First-principles data

A surface O atom (bonded to Hf, and to Si of the adsorbate; accepting an H bond from O; 1.0 Å below the adsorbate-free surface's top heavy atom) beside reacted SiI4 (split into I3Si (on O) and I (on Hf)) on amorphous HfO₂ with a surface OH density of 6.7 nm⁻² (θ = 0.84 nm⁻²) was studied in r²SCAN on r²SCAN+rVV10 geometries (remark: one small patch, and a learned potential made the glass; other products may be lower), where its ground-state Bader charge of O equals -1.51 e and its atoms-in-molecules (AIM) charge on O with the core vacancy present and its charge counted equals -0.89 e.